compound; symmetry; case; theory; remark; result; expt.
C15 TaV2; Fd-3m; neutral Ta vacancy, 24-atom cell, Ta-rich; r²SCAN+SOC; doubtful: it includes the strain energy of another functional's geometry; ΔEf 5.9 eV; -
Al4AsP3; P-43m; -; PBE+D3(BJ); -; "polycrystalline P-wave velocity 7.253 km s⁻¹; aggregate shear-wave velocity VS 4.079 km s⁻¹; elastic-constant Debye temperature TD 491.3 K"; -
HfNbW2C3; R3m; Zr-for-Nb substitution (ZrNb), 1 in 4; DFT-r2SCAN; -; density of states within about 0.4 eV of the Fermi energy 0.247 states/eV per atom; -
Ti3CN2; Cmmm; -; rev-vdW-DF2; -; density of states within about 0.4 eV of the Fermi energy 0.353 states/eV per atom; -
tetragonal germanium(IV) oxide; -; (100) facet, 8.9 Å film; DFT-r2SCAN; -; calculated lowest direct band-gap energy E_dir 2.470 eV; bulk GeO2 (rutile, P42/mnm): band gap 4.68 eV
Ta2Nb4AsP5; Imm2; -; HSEsol; -; calculated energy gap between occupied and unoccupied states 0.000 eV; -
LuTaO4 (lutetium orthotantalate); P2/c; (001) facet, 10.5 Å film; DFT-PBE; -; E_vac − E_VBM 6.6 eV; -
Al2PAs; R3m; neutral As vacancy (VAs), under +4.5% of biaxial strain in the (0001) plane ({111} on the underlying cubic axes), 28-atom cell; DFT-PBEsol; -; "average outward displacement of the defect's nearest neighbors -0.155 Å; largest host-atom relaxation distance 0.470 Å"; -
Cs2RbI3; I4/mmm; (110) facet, 7.5 Å film; PBE+D3; -; E_vac − E_VBM 5.2 eV; -
Au3In2Ga4; P-3m1; -; DFT-r2SCAN; -; density of states within about 0.4 eV of the Fermi energy 0.307 states/eV per atom; -
HfVNiSi2; I-4m2; -; DFT-PBEsol; -; density of states within about 0.2 eV of the Fermi energy 0.948 states/eV per atom; -
Mn3Ir; -; (0001) film, about 8 Å thick; DFT-PBEsol; -; "a 5.114 Å; average nearest-neighbor distance ⟨dNN⟩ 2.363 Å; geometric thickness (center to center of the outermost atoms) 6.003 Å"; -
HgMg3S2Se2; P3m1; (11-20) facet, 6.2 Å film; MACE-MPA-0 (machine-learned potential); -; surface energy γ 0.4 J m-2; -
orthorhombic copper(II) sulphide; -; -; DFT-PBE; -; density of states within about 0.4 eV of the Fermi energy 0.334 states/eV per atom; -
In2TeSe; -; P substituting for Te in a sheet, 11.1% P; DFT-PBE; doubtful; E_vac − E_VBM 5.3 eV; -
TiSiC2; Cm; P-for-C substitution (PC) (site 3 of 10), 1 in 20; r²SCAN+D3(BJ); doubtful: it includes the strain energy of another functional's geometry; ΔE_sub 1.5 eV; -